DFT results

ferroelectric LiNbO3 (R3c) by SevenNet-l3i5+D3(BJ) (machine-learned potential) -> relative energy vs. the R-3c polymorph -31.59 meV/atom